Simulation summary

| crystal | system | method | remark | result |
|---|---|---|---|---|
| gas-phase reaction Al(C2H5)2(CH3O) → AlH(C2H5)(CH3O) + C2H4 | - | rev-vdW-DF2//PBE0-D3(BJ) | the same calculation in ωB97M-V missed its lab check | heat of reaction, ΔH, at 298 K 111.9 kJ/mol |
| gas-phase reaction between MoCl5 and SiCl2 yielding the insertion product Mo(SiCl3)Cl4 | - | r2SCAN-D4//ωB97X-D3(BJ) | the same calculation in ωB97M-V missed its lab check on transition metals' reaction enthalpies | reaction enthalpy ΔHr (298 K) -184.0 kJ/mol |
| gas-phase reaction Nb((CH3)3CN)(N(CH3)2)3 → Nb((CH3)3CN)(N(CH3)2)2 + N(CH3)2 | - | r2SCAN-D4//PBE0-D3(BJ) | not checked against measurements | heat of reaction, ΔH, at 298 K 324.6 kJ/mol |
| gas-phase reaction PbEt4 → PbHEt3 + C2H4 | - | PBE0-D3(BJ) | not checked against measurements | ΔrH(298 K) 112.6 kJ/mol; reaction entropy at a temperature of 298 K and a pressure of 1 bar 132 J/(mol K) |
| gas-phase reaction between NbF5 and SiH2 yielding the insertion product Nb(SiH2F)F4 | - | CCSD(T)//ωB97X-D3(BJ) | the same calculation in ωB97M-V missed its lab check on transition metals' reaction enthalpies | reaction enthalpy ΔHr (298 K) -189.1 kJ/mol |
| the gas-phase reaction ZrMe4 + H2S → ZrMe3(SH) + CH4 | - | r2SCAN-D4//PBE0-D3(BJ) | not checked against measurements | ΔrH(298 K) -147.1 kJ/mol |
| gas-phase reaction Al(iPr-amd)Cl2 → AlCl2 + iPr-amd | iPr-amd: N,N'-diisopropylacetamidinate | ωB97M(2)//PBE0-D3(BJ) | not checked against measurements | heat of reaction, ΔH, at 298 K 532.2 kJ/mol |
| gas-phase reaction Al(Me-amd)(C2H5)2 → Al(C2H5)2 + Me-amd | Me-amd: N,N'-dimethylacetamidinate | optB88-vdW//PBE0-D3(BJ) | not checked against measurements | heat of reaction, ΔH, at 298 K 473.9 kJ/mol |
| gas-phase proton-transfer reaction HfCl4 + HCOOH → Hf(HCOO)Cl3 + HCl | - | PW6B95-D3(BJ)//ωB97X-D3(BJ) | the same calculation in ωB97M-V missed its lab check on transition metals' reaction enthalpies | reaction enthalpy ΔHr (298 K) -1.0 kJ/mol |
| gas-phase reaction Al(Me-amd)(CH3)2 → Al(CH3NC(CH3)NCH2)(CH3)2 + H | Me-amd: N,N'-dimethylacetamidinate | PBE0-D3(BJ) | not checked against measurements | heat of reaction, ΔH, at 298 K 347.6 kJ/mol; entropy change on reaction at a temperature of 298 K and a pressure of 1 bar 106 J/(mol K) |
| the gas-phase reaction SnMe(NMe2)3 + HF → SnF(NMe2)3 + CH4 | - | ωB97M(2)//PBE0-D3(BJ) | not checked against measurements | ΔrH(298 K) -86.1 kJ/mol |
| gas-phase silylation reaction MoO2Br2 + Si2H6 → MoO2(SiH3)Br + SiH3Br | - | CCSD(T)//ωB97X-D3(BJ) | not checked against measurements; a species has a lower, rearranged form | reaction enthalpy ΔHr (298 K) 31.1 kJ/mol |
| gas-phase reaction RhF6 → RhF4 + F2 | - | RPBE//PBE0-D3(BJ) | not checked against measurements | heat of reaction, ΔH, at 298 K 247.6 kJ/mol |
| the gas-phase reaction MoCl4(NCMe)2 + SiH4 → MoHCl3(NCMe)2 + SiH3Cl | NCMe: acetonitrile | ωB97M(2)//PBE0-D3(BJ) | not checked against measurements | ΔrH(298 K) 28.5 kJ/mol |
| gas-phase reaction SiMe2(NMe2)2 + NH3 → SiMe2(NH2)(NMe2) + HNMe2 | - | ωB97M-V//PBE0-D3(BJ) | not checked against measurements | ΔrH(298 K) 4.2 kJ/mol; Gibbs free energy of reaction at 298 K and 1 bar -5 kJ/mol; Gibbs free energy of reaction at 500 K and 1 bar -13 kJ/mol; Gibbs free energy of reaction at 700 K and 1 bar -21 kJ/mol |
| the gas-phase reaction Hdmap → CH3NCH2CH(CH3)OH + CH3 | Hdmap: 1-dimethylamino-2-propanol | RPBE//PBE0-D3(BJ) | not checked against measurements | heat of reaction, ΔH, at 298 K 271.3 kJ/mol |
| gas-phase ligand exchange Ni(acac)2 + BH3 → NiH(acac) + BH2OC(CH3)(CHC(CH3)(O)) | acac: acetylacetonate | PW6B95-D3(BJ)//ωB97X-D3(BJ) | not checked against measurements; a ground state's spin is unsure | reaction enthalpy ΔHr (298 K) -11.1 kJ/mol |
| bimolecular gas-phase exchange WF6 + BCl3 → WClF5 + BCl2F | - | r2SCAN-D4//ωB97X-D3(BJ) | not checked against measurements | reaction enthalpy ΔHr (298 K) -22.7 kJ/mol |
| bimolecular gas-phase addition step SiH4 + WOCl4 → W(SiH3)(OH)Cl4 | - | ωB97M-V//ωB97X-D3(BJ) | not checked against measurements; a species has a lower, rearranged form | reaction enthalpy ΔHr (298 K) 61.8 kJ/mol; Gibbs free energy change for the reaction at 100 °C and 1 bar 114.9 kJ/mol; Gibbs free energy change for the reaction at 200 °C and 1 bar 129.0 kJ/mol; Gibbs free energy change for the reaction at 300 °C and 1 bar 142.9 kJ/mol; Gibbs free energy change for the reaction at 400 °C and 1 bar 156.6 kJ/mol |
| the gas-phase reaction GeH3(OEt) → GeH4 + MeCHO | - | ωB97M(2)//PBE0-D3(BJ) | not checked against measurements | ΔrH(298 K) 80.7 kJ/mol |
| homogeneous gas reaction TiBr4 + H → TiBr3 + HBr (abstraction by H) | - | PW6B95-D3(BJ)//ωB97X-D3(BJ) | the same calculation in ωB97M-V missed its lab check on transition metals' reaction enthalpies | reaction enthalpy ΔHr (298 K) -65.6 kJ/mol |
| gas-phase reaction AlH2(N(CH3)2) → AlH2 + N(CH3)2 | - | r2SCAN+rVV10//PBE0-D3(BJ) | not checked against measurements | heat of reaction, ΔH, at 298 K 372.5 kJ/mol |
| gas-phase reaction MoCl4 + H2 → MoHCl3 + HCl | - | ωB97M(2)//PBE0-D3(BJ) | not checked against measurements | ΔrH(298 K) 97.4 kJ/mol |
| gas-phase silylation reaction GaF3 + Si2H6 → Ga(SiH3)F2 + SiH3F | - | ωB97M-V//ωB97X-D3(BJ) | not checked against measurements | reaction enthalpy ΔHr (298 K) -100.8 kJ/mol; Gibbs free energy change for the reaction at 100 °C and 1 bar -109.3 kJ/mol; Gibbs free energy change for the reaction at 200 °C and 1 bar -110.9 kJ/mol; Gibbs free energy change for the reaction at 300 °C and 1 bar -112.5 kJ/mol; Gibbs free energy change for the reaction at 400 °C and 1 bar -113.9 kJ/mol |
| bimolecular gas-phase addition step Si2H6 + WO2Cl2 → W(SiH3O)2Cl2 | - | PBE0-D3(BJ)//ωB97X-D3(BJ) | not checked against measurements; strong spin-orbit coupling is left out | reaction enthalpy ΔHr (298 K) -64.2 kJ/mol |
| gas-phase reaction Hf(CH3O)(MeCp)2(CH3) + Si(OH)(NH2)3 → Hf(OSi(NH2)3)(CH3O)(MeCp)(CH3) + MeCpH | second reactant: a molecular model of a silanol on nitride; surface modeled: silicon nitride; MeCpH: 1-methylcyclopentadiene | r2SCAN-D4//ωB97X-D3(BJ) | not checked against measurements | reaction enthalpy ΔHr (298 K) -27.1 kJ/mol |
| the gas-phase oxidative addition Ru(C2H5)Cp(CO) + SiH2Cl2 → Ru(SiH2Cl)(C2H5)CpCl(CO) | - | PW6B95-D3(BJ)//ωB97X-D3(BJ) | the same calculation in ωB97M-V missed its lab check on transition metals' reaction enthalpies; the bond is only partly broken in the product | reaction enthalpy ΔHr (298 K) -40.4 kJ/mol |
| gas-phase reaction Al(CH3CH(CH3)O)(CH3)2 + Si(OH)(OSiH3)3 → Al(CH3)2(OH) + Si(OSiH3)3(OCH(CH3)2) | second reactant: a molecular model of a lone silanol; surface modeled: silica | ωB97M-V//ωB97X-D3(BJ) | not checked against measurements | reaction enthalpy ΔHr (298 K) -9.0 kJ/mol; Gibbs free energy change for the reaction at 100 °C and 1 bar 0.2 kJ/mol; Gibbs free energy change for the reaction at 200 °C and 1 bar 2.4 kJ/mol; Gibbs free energy change for the reaction at 300 °C and 1 bar 4.6 kJ/mol; Gibbs free energy change for the reaction at 400 °C and 1 bar 6.8 kJ/mol |
| the gas-phase protolysis GaF3 + CH3OH → Ga(CH3O)F2 + HF | - | PBE0-D3(BJ)//ωB97X-D3(BJ) | - | reaction enthalpy ΔHr (298 K) 17.9 kJ/mol |
| the gas-phase reaction WCp2H2 + NH3 → WCpH2(NH2) + CpH | - | ωB97M(2)//PBE0-D3(BJ) | not checked against measurements | ΔrH(298 K) 225.8 kJ/mol |
| gas-phase reaction PhMe → cyclo[CCHCHCHCHCH] + CH3 | - | CCSD(T)//PBE0-D3(BJ) | not checked against measurements | heat of reaction, ΔH, at 298 K 428.2 kJ/mol |
| gas-phase reaction Si(OtBu)4 → Si(OH)(OtBu)3 + Me2C=CH2 | - | PBE0-D3(BJ) | not checked against measurements | ΔrH(298 K) 70.9 kJ/mol; reaction entropy at a temperature of 298 K and a pressure of 1 bar 210 J/(mol K) |